Computed values

RuCp adsorbed on Ru(10-15) was studied in rev-vdW-DF2, where its net Bader charge on the adsorbate equals -0.21 e, its work function change on adsorption (one adsorbate per 1.35 nm²) equals -0.53 eV and its highest harmonic wavenumber of the adsorbate equals 3115 cm-1.

Within r2SCAN+rVV10, Mo(NtBu)2(NMe2)2 adsorbed on dried amorphous SiO2, with strained, exposed Si and 1.4 free OH per nm² (adsorbed without dissociation, 0.34/nm²) (remark: one small patch, and a learned potential made the glass; the surface is metastable, as it has a lower form) is found to have a net Bader charge on the adsorbate of 0.02 e and a vacuum level shift on adsorption of -1.03 eV.

Within rev-vdW-DF2, Si-precovered Mo(110) (10.7 Si per nm²) with adsorbed MoCl5 (lateral cell area: 1.12 nm²) (remark: an adsorbed state may be short-lived; it may split as it lands) is found to have a net Bader charge on the adsorbate of -1.70 e, a work function change on adsorption of 0.40 eV and a highest harmonic wavenumber of the adsorbate of 349 cm-1.

CHCH2CH2C* on Ir(111) was studied in rev-vdW-DF2, where its net Bader charge on the adsorbate equals -0.38 e, its work function change on adsorption (one adsorbate per 1.03 nm²) equals -0.78 eV and its highest harmonic wavenumber of the adsorbate equals 2985 cm-1.

Within r2SCAN+rVV10, SiH2(NHtBu)2 adsorbed on amorphous Al2O3 with 7.2 OH per nm² (coverage 0.45 per nm², intact) (remark: one small patch, and a learned potential made the glass; the surface is metastable, as it has a lower form) is found to have a net Bader charge on the adsorbate of 0.10 e and a vacuum level shift on adsorption of -0.30 eV.

Within rev-vdW-DF2, atomic O adsorbed on Rh(111) precovered with 4.0 C per nm² (1.01 nm² cell) is found to have a net Bader charge on the adsorbate of -0.72 e, a work function change on adsorption of 0.13 eV and a highest harmonic wavenumber of the adsorbate of 509 cm-1.